Simulation summary

r2SCAN gives InNbS2 in P-6m2, #187 an atomic volume of 21 Å³ per atom.

When Zr3AlC2 (P63/mmc) is measured, the density is 5.77 g/cm³ (theoretical density from lattice parameters). r2SCAN+rVV10 predicts that Zr3AlC2 MAX phase has a ρ of 5.65 g/cc, a decomposition energy (negative if stable) of 21 meV per atom, a cohesive energy of the solid of 7.05 eV per atom and a N(EF) of 0.26 per eV per atom.

r2SCAN predicts that a (010)-oriented HfNb2C2 surface in Immm, #71 has a vacuum work function of 3.8 eV.

r2SCAN+rVV10 gives interstitial Cl in In4As3P in P-43m (remark: may include the filling of a band) a binding energy of a single interstitial Cl atom of -1.24 eV.

HSE06 predicts that HgAu2SiSe2S2 in C2, #5 has a theoretical bandgap energy of 2.3 eV.

r2SCAN+rVV10 gives Cu4Zn5 in P4/mmm a ΔEf of -0.1 eV per atom.

HSE06 gives AgCuTiTe3 in C2/m, #12 a theoretical bandgap energy of 0.6 eV.

r2SCAN+rVV10 gives a (110)-oriented La2O surface in P4/mmm, #123 an E_surf of 0.9 J m-2.

r2SCAN predicts that the (101) surface of Sc2Pt in Pnma has an E_surf of 1.5 J m-2.

r2SCAN+rVV10 predicts that CoCd3Zn4Sn8Sb16 in I-4, #82 has a net magnetization of 0.0 Bohr magnetons per atom.

LDA gives the (10-11) surface of Nb3AlC2 in P63/mmc an E_surf of 2.7 J m-2.

an estimate of Ce³⁺'s light (r2SCAN+U ΔSCF and a learned potential's force constants) gives bixbyite yttrium(III) oxide an estimated Ce³⁺ Stokes shift of 0.46 eV and an estimated FWHM of each of the two Ce³⁺ emission bands at 300 K of 293 meV.

the study of doping limits (r2SCAN, against HSE06's band edges) predicts that MgHgS2 in P-4m2 has an n-type pinning energy below the CBM of -0.25 eV and a p-type Fermi level limit above Ev of 0.47 eV.

r2SCAN predicts that Sr2As2O7 (strontium diarsenate) in P-1, #2 has a ρ of 4.47 g/cc, a decomposition energy (negative if stable) of -5 meV per atom and a cohesive energy of the solid of 4.94 eV per atom.

r2SCAN gives Zr4O5N2 in I4cm, #108 a ρ of 5.97 g/cc, a decomposition energy (negative if stable) of 1 meV per atom and a cohesive energy of the solid of 7.36 eV per atom.

r2SCAN gives Ti3Nb2B6 in Cmmm, #65 an atomic volume of 10 Å³ per atom.

r2SCAN gives the (211) surface of Ni8Si in I4/mmm a vacuum work function of 4.4 eV.

r2SCAN predicts that Sc5O2 in C2/c has a maximum atomic magnetic moment μ_max of 0.27 μB, a μ_0M_s of 0.00 T, an unsigned degree of spin polarisation at EF of 0.00 % and a ferromagnetic stabilization energy relative to the lowest competing magnetic order of -45 meV per magnetic atom.

the study of doping limits (r2SCAN, against HSE06's band edges) gives SrHfO3 in Pnma an n-type pinning energy below the CBM of 0.08 eV and a p-type Fermi level limit above Ev of 0.97 eV.

derived from HSE06, and from the study of self-trapping (r2SCAN, with the carrier's self-interaction removed), with any spin-orbit correction gives Li2SiOS2 in Cmc2_1, #36 a theoretical separation of the self-trapped hole level from the CBM (any SOC correction included in the gap) of 3.37 eV.

r2SCAN gives TiV2B4 in Immm a ρ of 5.22 g/cc, a decomposition energy (negative if stable) of 22 meV per atom, a cohesive energy of the solid of 6.52 eV per atom and a N(EF) of 0.17 per eV per atom.

r2SCAN predicts that Sn(PO4)F in C2/c has a net magnetization of 0.0 Bohr magnetons per atom.

r2SCAN gives Ba4ZrRu3O12 in R-3m (remark: the magnetic order is undecided) a maximum atomic magnetic moment μ_max of 1.11 μB and a μ_0M_s of 0.00 T.

r2SCAN gives FeGaO4 in P2_1/c, #14 a maximum atomic magnetic moment μ_max of 2.26 μB, a μ_0M_s of 0.00 T and a ferromagnetic stabilization energy relative to the lowest competing magnetic order of -18 meV per magnetic atom.

r2SCAN predicts that the neutral V_O defect in RaIr2O6 in P-31m, #162 (μ_O at the O-rich limit) has an energy of formation of 3.0 eV.

r2SCAN gives a (010)-oriented SrIn surface in Fdd2, #43 (remark: on (010), O next to Sr, H to In and Sr) a DFT-r2SCAN reaction barrier for H2O dissociation from the adsorbed molecular precursor of 0.20 eV, a r2SCAN dissociative adsorption energy of H2O (adjacent fragments) of -2.01 eV and a H2O dissociation TS energy (r2SCAN) of -0.653 eV.

HSE06 predicts that CaZnSi3O8 in P-1 has a theoretical bandgap energy of 6.0 eV.

r2SCAN+rVV10 gives KPt6TlB2 in P6/mmm, #191 a ρ of 15.52 g/cc, a decomposition energy (negative if stable) of -19 meV per atom, a cohesive energy of the solid of 5.57 eV per atom and a N(EF) of 0.24 per eV per atom.

r2SCAN predicts that a (131)-oriented Ho3CO2 surface in C2/c, #15 has an E_surf of 1.2 J m-2.

r2SCAN predicts that a (105)-oriented Sc4TaRu5 surface in P4/mmm, #123 has an E_surf of 2.2 J m-2.

r2SCAN gives a (111)-oriented Zr4NiZn surface in I422, #97 (spin-unpolarized) a vacuum work function of 3.6 eV.

r2SCAN gives a (0001)-oriented Sc5N4 surface in R-3m, #166 an E_surf of 1.7 J m-2.